Computed values

BEEF-vdW gives KAuTe in Pmma a mass per unit volume of 5.14 g/cm^3.